Simulation summary

Calculations on the etch step (*N)2(*NH)Si(CH3) + HF(g) + H2O(g) → (*N)2(*NH)SiF + CH4(g) + H2O(g) (HF replacing CH3, with H2O as the proton's relay) on NH$_2$/NH-terminated β-Si$_3$N$_4$(0001) (6.0 NH$_2$/nm², 6.0 NH/nm²) (1.50 nm² surface cell) with RPBE//r2SCAN+rVV10 (remark: r2SCAN+rVV10 missed its lab check on barriers; a proton is already shared or passed in the adsorbed state) yield an energy barrier from the adsorbed reactants to the transition state of 2.12 eV.

Calculations on the reaction Si-O + HBr → Si-Br + H-O of one molecule with one Si-O bond in amorphous phase of HfSiO$_4$ (at the bond with the lowest-energy activated complex found) with PBE0-D3(BJ) on r2SCAN+rVV10 geometries (remark: barely checked against measurements; a learned potential made the glass; probably about 0.2 eV too low, to judge by coupled cluster on molecules; the search is unsure in glasses with a metal; the molecule may have easier ways to react; counts from a state in which the molecule or bond has already parted; the attacked bond doesn't fully break; a higher saddle may lie on the way; the molecule is no longer intact at the start) yield an activation barrier ΔE‡ referenced to the molecule's most stable precursor state at the bond of 0.57 eV.

Calculations on the etch step *AlCl + Cl2(g) → *AlCl-Cl + Cl (on 1 Al), where Cl is shared with Al (Cl2 splitting its Cl-Cl bond; once the site has reacted with 1 Cl2) on uncovered AlN (10-10) crystal face (0.93 nm² surface cell) with RPBE//r2SCAN+rVV10 (remark: not checked against measurements; a higher saddle may lie on the way; a lower path may exist; a spin crossing wasn't calculated; the saddle covers only a later part of the step) yield an activation energy relative to the start of the reaction path of 0.02 eV and a transition-state energy minus the sum of the isolated reactant energies of -2.00 eV.

With rev-vdW-DF2//r2SCAN+rVV10, we obtain for the reaction Te (adatom) + As (top layer) → Te (top layer) + As (adatom) (an adatom's exchange into the top layer) on clean (110) surface of AlAs (1.36 nm² surface cell) (remark: not checked against measurements) an activation barrier of 0.77 eV and a reverse activation barrier E$_a$(rev) of 0.61 eV.

Calculations on the reaction Na-O + NH3 → Na-NH2 + H-O of one molecule with one Na-O bond in amorphous Na2Si2O5 (at one 2.24 Å bond picked as typical, with the attacked Na bonded to 5 O, and the leaving O to 1 Si and 3 Na at angles of 86°, 116° and 120° to the bond) with rev-vdW-DF2 on r2SCAN+rVV10 geometries (remark: barely checked against measurements; a learned potential made the glass; other bonds change too; probably about 0.2 eV too low, to judge by coupled cluster on molecules; the search is unsure in glasses with a metal; the attacked bond doesn't fully break; a higher saddle may lie on the way) yield an activation barrier ΔE‡ referenced to the molecule's most stable precursor state at the bond of 1.56 eV.

Calculations on the reaction O-SiMe2Cl* + H2O → O-SiMe2(OH)* + HCl (co-reactant's ligand exchange; following O-H* + SiMe2Cl2 → O-SiMe2Cl* + HCl; the grafted Si is bonded to one O of the surface) on amorphous SiO$_2$ surface with 4.1 OH groups per square nanometer (1.45 nm² supercell) with rev-vdW-DF2//r2SCAN+rVV10 (remark: r2SCAN+rVV10 missed its lab check on barriers; one patch of a glass that a learned potential made) yield an E$_a$ (from the adsorbed state) of 0.92 eV, an energy of the activated complex with the isolated reactants taken as zero of 0.44 eV and a reverse energy barrier from the product state before desorption of 0.86 eV.

With PBE0-D3(BJ) on r2SCAN+rVV10 geometries, we obtain for the reaction As-Se + HCl → As-Cl + H-Se of one molecule with one As-Se bond in amorphous phase of As$_2$Se$_3$ (at one 2.4 Å bond picked as typical, with the attacked As bonded to 3 Se, and the leaving Se to 1 Se and 1 As at an angle of 97° to the bond) (remark: barely checked against measurements; a learned potential made the glass; other bonds change too; probably about 0.2 eV too low, to judge by coupled cluster on molecules; the highest of 2 saddles) an activation barrier ΔE‡ referenced to the molecule's most stable precursor state at the bond of 1.48 eV.

Calculations on the reaction Ta(NMe2)5 → Ta(NMe2)4* + NMe2* (dissociative adsorption) on bare W(110) (1.13 nm² cell) with RPBE//r2SCAN+rVV10 (remark: r2SCAN+rVV10 missed its lab check on barriers; a barrierless path may exist; a lower path may exist; other bonds change too) yield an activation energy from the start of the reaction path of -0.01 eV, a ΔE‡ measured from the infinitely separated reactants of 1.65 eV, a reverse activation barrier E$_a$(rev) of 1.17 eV and an energetic span δE, max(E$_j$ − E$_i$) with state j after state i of 1.66 eV.

With rev-vdW-DF2//r2SCAN+rVV10, we obtain for the reaction Cl* + SiH3* → SiH3Cl (ligand's removal by a reducing agent's fragment; following SiH3Cl → SiH3* + Cl*; the grafted Si is bonded to three Cu of the surface) on Cu(111) clean surface (0.88 nm² surface cell) (remark: not checked against measurements; a lower path may exist) an activation barrier of 0.89 eV and an energy barrier of the reverse surface reaction, from adsorbed products of 0.34 eV.

With r2SCAN+rVV10, we obtain for the etch step *RuO3 + *Cl → RuO3Cl(g) (the Ru is an adatom, and takes Cl from the terrace) on Ru(10-10) with a terrace Cl coverage of 6.5 nm⁻² (0.92 nm² surface cell) (remark: not checked against measurements; a higher saddle may lie on the way; r2SCAN+rVV10's magnetism here may be an artefact) an activation barrier of 0.37 eV and a transition-state energy relative to the adsorbed products of 0.99 eV.

With ωB97M-V//r2SCAN+rVV10, we obtain for the ligand transfer F* + AlCl(CH3)2 → Cl* + AlF(CH3)2, which hands Cl to a top Hf atom (originally bonded to 6 F) on amorphous-phase HfOF$_2$ (1.39 nm² surface cell) (remark: r2SCAN+rVV10 missed its lab check on barriers; a lower path may exist; one site of one small amorphous model; the barrier may be largely the molecule's release from another site) an intrinsic activation energy (relative to the adsorbed reactant) of 1.06 eV, a relative energy of the transition state, with the separated reactants as zero of -0.96 eV, a transition-state energy relative to the adsorbed products of 1.19 eV and a highest overall barrier between any state and a later state, with the desorption step counted of 2.19 eV.

Calculations on the etch step (*Ge)(*GeH)Ge(OH)2 + H2O(g) + H2O(g) → (*GeH)Ge(OH)3 + *GeH + H2O(g) (H2O breaking the Ge-Ge back bond, with a second H2O as the proton's relay; once the site has reacted with 1 H2O) on H-terminated Ge(110) (one H per surface Ge atom) (1.36 nm² surface cell) with HSE06-D3(BJ)//r2SCAN+rVV10 (remark: r2SCAN+rVV10 missed its lab check on barriers) yield an energy barrier from the adsorbed reactants to the transition state of 1.17 eV, a transition-state energy minus the sum of the isolated reactant energies of 0.21 eV and a backward activation energy E$_a$,b (adsorbed products as reference) of 0.72 eV.

With rev-vdW-DF2//r2SCAN+rVV10, we obtain for the ligand transfer O* + Hacnac → O-H* + acnac* (acnac = 4-iminopent-2-en-2-olate), which hands acnac to a top Al atom (originally bonded to 3 O) on clean α-Al$_2$O$_3$(0001) surface (1.37 nm² surface cell) (remark: not checked against measurements) an intrinsic activation energy (relative to the adsorbed reactant) of 0.41 eV, a relative energy of the transition state, with the separated reactants as zero of -1.87 eV and a barrier height for the reverse reaction of 0.79 eV.

Calculations on the reaction SiH3* → SiH2* + H* (decomposition of an adsorbed fragment; the group's H moves to a surface P atom that is three or more bonds from its site, and its Si atom bonds to a surface In atom that is two bonds from its site) at two bonded surface atoms (In-SiH3 and P-H) on otherwise adsorbate-free InP(110) surface (1.47 nm² surface cell) with rev-vdW-DF2//r2SCAN+rVV10 (remark: r2SCAN+rVV10 missed its lab check on barriers) yield an activation barrier of 1.30 eV and a reverse activation barrier E$_a$(rev) of 0.73 eV.

With r2SCAN+rVV10, we obtain for the ligand transfer F* + TiCl4 → Cl* + TiFCl3, which hands Cl to the added Zr atom (originally bonded to 6 F; already with 2 Cl in place of as many F) on β-ZrF$_4$(100) with one ZrF$_4$ adunit (1.54 nm² surface cell) (remark: this method missed its lab check on barriers; no saddle was found; other bonds change too) an intrinsic activation energy (relative to the adsorbed reactant) of 1.06 eV and a highest overall barrier between any state and a later state, with the desorption step counted of 1.06 eV.

With r2SCAN+rVV10, we obtain for the reaction Ge-S + H2 → Ge-H + H-S of one molecule with one Ge-S bond in amorphous GeS2 (at the bond with the lowest transition state found) (remark: barely checked against measurements; a learned potential made the glass; probably about 0.2 eV too low, to judge by coupled cluster on molecules; a higher saddle may lie on the way) an activation barrier ΔE‡ referenced to the molecule's most stable precursor state at the bond of 0.62 eV.

Calculations on the etch step *MoO2 + *Cl → MoO2Cl(g) (the Mo is an adatom, and takes Cl from the terrace) on Mo(110) with a terrace Cl coverage of 5.4 nm⁻² (1.12 nm² surface cell) with RPBE//r2SCAN+rVV10 (remark: not checked against measurements; a lower path may exist) yield an activation barrier of 0.26 eV.

Calculations on the reaction O-SnMe(NMe2)2* + H2O → O-SnMe(NMe2)(OH)* + HNMe2 (co-reactant's ligand exchange; following O-H* + SnMe(NMe2)3 → O-SnMe(NMe2)2* + HNMe2; the grafted Sn is bonded to one O of the surface) on hydroxylated cubic bixbyite In$_2$O$_3$(111) with 3.4 bridging OH groups per nm² (1.78 nm² surface cell) with ωB97M-V//r2SCAN+rVV10 (remark: r2SCAN+rVV10 missed its lab check on barriers; the barrier may be largely the molecule's release from another site) yield an activation barrier from the adsorbed state of 0.65 eV, a ΔE‡ measured from the infinitely separated reactants of -0.17 eV, an energy barrier of the reverse surface reaction, from adsorbed products of 0.60 eV and an energetic span δE, max(E$_j$ − E$_i$) with state j after state i, desorption included of 0.65 eV.

With RPBE//r2SCAN+rVV10, we obtain for the reaction O-H* + SiH3(NiPr2) → O-SiH3* + HNiPr2 (first ligand exchange) on hydroxylated wurtzite ZnO(10-10) with 3.0 terminal OH, 3.0 bridging OH and 3.0 H$_2$O per nm² (1.34 nm² surface cell) (remark: r2SCAN+rVV10 missed its lab check on barriers; a higher saddle may lie on the way; a lower path may exist; the saddle covers only a later part of the step; the saddle may be that of another motion) a kinetic barrier, largest minimum-to-TS energy rise of 0.48 eV and a ΔE‡ measured from the infinitely separated reactants of 0.86 eV.

Calculations on the reaction Si-H* + Zr(NMe2)4 → Si-Zr(NMe2)3* + HNMe2 (ligand exchange on a hydrogen-ended surface) on H-terminated Si(111) (one H per surface Si atom) (1.15 nm² supercell) with r2SCAN+rVV10 (remark: not checked against measurements; a lower path may exist) yield an E$_a$ (from the adsorbed state) of 0.54 eV, an energy of the activated complex with the isolated reactants taken as zero of -0.08 eV, a reverse energy barrier from the product state before desorption of 0.49 eV and an overall barrier height including desorption, max(E$_j$ − E$_i$) over all states i and later states j of 0.54 eV.

With RPBE//r2SCAN+rVV10, we obtain for the ligand transfer O* + COF2 → O-COF* + F*, which hands F to a top Mg atom (originally bonded to 5 O) on bare MgO(100) (1.41 nm² cell) (remark: not checked against measurements; a lower path may exist; the saddle may be that of another motion) an intrinsic activation energy (relative to the adsorbed reactant) of 0.27 eV, a relative energy of the transition state, with the separated reactants as zero of -0.21 eV and a barrier height for the reverse reaction of 0.03 eV.

With r2SCAN+rVV10, we obtain for the etch step *PH2 + *PH → *P + PH3(g) (PH3 forming from PH2 and a neighbouring PH; once the site has reacted with 3 HBr) on uncovered GaP (110) crystal face (1.25 nm² surface cell) (remark: not checked against measurements; the initial surface may have a lower form) an energy barrier of 2.04 eV.

Calculations on the reaction Si-O + CH3OH → Si-OCH3 + H-O of one molecule with one Si-O bond in amorphous phase of La$_2$Si$_2$O$_7$ (attack on Si with 4 O ligands, at one bond of length 1.62 Å selected for a low TS, leaving O attached to 1 Si and 2 La at 85° and 125° relative to the bond) with PBE0-D3(BJ) on r2SCAN+rVV10 geometries (remark: barely checked against measurements; a learned potential made the glass; other bonds change too; probably about 0.2 eV too low, to judge by coupled cluster on molecules; the search is unsure in glasses with a metal; includes the molecule's move from another atom, where it may react more easily) yield an activation barrier ΔE‡ referenced to the molecule's most stable precursor state at the bond of 1.09 eV.

Calculations on the reaction Si-O + CH3OH → Si-OCH3 + H-O of one molecule with one Si-O bond in non-crystalline silicon oxycarbide containing 9 atom % C but no H (simulation cell Si$_{42}$C$_{10}$O$_{64}$) (single reaction site picked for a low TS: breaking bond 1.67 Å, first shell of attacked Si 4 O, first shell of leaving O 2 Si, angle at leaving atom 133°) with PBE0-D3(BJ) on r2SCAN+rVV10 geometries (remark: barely checked against measurements; the glass is a bond-switching model; other bonds change too; probably about 0.2 eV too low, to judge by coupled cluster on molecules; includes the molecule's move from another atom, where it may react more easily) yield an activation barrier ΔE‡ referenced to the molecule's most stable precursor state at the bond of 0.48 eV.

With RPBE//r2SCAN+rVV10, we obtain for the reaction NH3(g) + H* → NH2* + H2(g) (exchange with a surface group; the two bonds swap partners) at a surface Si atom on H-capped 4H-SiC(11-20) (1.07 nm² supercell) (remark: not checked against measurements) an E$_a$ (from the adsorbed state) of 2.58 eV, an energy of the activated complex with the isolated reactants taken as zero of 2.62 eV, a reverse energy barrier from the product state before desorption of 2.63 eV and an overall barrier height including desorption, max(E$_j$ − E$_i$) over all states i and later states j of 2.62 eV.

Calculations on the ligand transfer O* + COF2 → O-COF* + F*, which hands F to a top Sn atom (originally bonded to 5 O) on clean SnO$_2$(110) (rutile) (1.29 nm² surface cell) with ωB97M-V//r2SCAN+rVV10 (remark: not checked against measurements; a barrierless path may exist; a higher saddle may lie on the way; sensitive to the slab's thickness; the saddle covers only a later part of the step) yield an intrinsic activation energy (relative to the adsorbed reactant) of 0.89 eV and a relative energy of the transition state, with the separated reactants as zero of -0.90 eV.

With r2SCAN+rVV10, we obtain for the reaction O-AlEt2* + H2O → O-AlEt(OH)* + C2H6 (co-reactant's ligand exchange; following O-H* + AlEt3 → O-AlEt2* + C2H6; the grafted Al is bonded to one O and one OH of the surface) on amorphous Ta$_2$O$_5$ with a surface OH concentration of 4.7 per nm² (1.27 nm² surface cell) (remark: this method missed its lab check on barriers; a lower path may exist; one patch of a glass that a learned potential made) an activation barrier from the adsorbed state of 0.97 eV, a ΔE‡ measured from the infinitely separated reactants of 0.05 eV and an energy barrier of the reverse surface reaction, from adsorbed products of 1.93 eV.

With RPBE//r2SCAN+rVV10, we obtain for the reaction SiH3* → SiH2* + H* (further dissociation; following SiH4 → SiH3* + H*; the grafted Si is bonded to three Co of the surface) on bare Co(0001) (0.84 nm² cell) (remark: not checked against measurements) an activation barrier of 0.04 eV and a reverse activation barrier E$_a$(rev) of 0.13 eV.

With HSE06-D3(BJ)//r2SCAN+rVV10, we obtain for the etch step (*N)(*O)2Si(OH) + H2O(g) + H2O(g) → (*O)2Si(OH)2 + *NH + H2O(g) (H2O breaking the Si-N back bond, with a second H2O as the proton's relay) on a-Si$_2$N$_2$O slab carrying 1.7 NH$_2$, 3.4 OH and 3.4 NH per nm² of surface (at the Si atom initially coordinated to three O at 1.62, 1.63 and 1.63 Å and one N at 1.71 Å, breaking the 1.71 Å bond, 1.18 nm² supercell) (remark: r2SCAN+rVV10 missed its lab check on barriers; a higher saddle may lie on the way; a lower path may exist; its edge-sharing tetrahedra may be unusually reactive; one patch of a glass that a learned potential made; one site of one small amorphous model; the surface is metastable, as it has a lower form) an energy barrier from the adsorbed reactants to the transition state of 1.99 eV, a transition-state energy minus the sum of the isolated reactant energies of 0.51 eV and a backward activation energy E$_a$,b (adsorbed products as reference) of 1.35 eV.

Calculations on the ligand transfer F* + AlCl(CH3)2 → CH3* + AlFCl(CH3), which hands CH3 to a top Al atom (originally bonded to 5 F) on α-AlF$_3$(01-12) at its fivefold-coordinated site (1.92 nm² surface cell) with rev-vdW-DF2//r2SCAN+rVV10 (remark: r2SCAN+rVV10 missed its lab check on barriers; a higher saddle may lie on the way; a lower path may exist; the saddle may be that of another motion) yield an intrinsic activation energy (relative to the adsorbed reactant) of 0.75 eV, a relative energy of the transition state, with the separated reactants as zero of -1.14 eV and a transition-state energy relative to the adsorbed products of 0.45 eV.

Calculations on the reaction SiH2Cl* → SiH2* + Cl* (decomposition of an adsorbed fragment; the group's Cl moves to a surface Si atom that is three or more bonds from its site, and its Si atom bonds to a surface Si atom that is two bonds from its site) at the two atoms of one dimer (Si-SiH2Cl and Si-Cl) on otherwise clean Si(001)-2×1 with one P atom replacing the atom at the nearest equivalent top site not bonded to the site (2.36 nm² surface cell) with HSE06-D3(BJ)//r2SCAN+rVV10 (remark: r2SCAN+rVV10 missed its lab check on barriers; a state with two lone dangling bonds may have a lower, spin-polarized form; may be too high, as neighbouring dimers tilt alike at a saddle; the reference surface relaxed to a lower form) yield an activation barrier of 0.69 eV.

Calculations on the reaction SiH4(g) → SiH3* + H* (dissociative adsorption; SiH3 goes to the As atom and H to the In atom) at two bonded surface atoms (bare In and bare As) on clean (110) surface of InAs (1.57 nm² surface cell) with r2SCAN+rVV10 (remark: this method missed its lab check on barriers) yield an activation barrier from the adsorbed state of 1.23 eV, a ΔE‡ measured from the infinitely separated reactants of 0.91 eV, a reverse activation barrier E$_a$(rev) of 0.27 eV and an energetic span δE, max(E$_j$ − E$_i$) with state j after state i of 1.23 eV.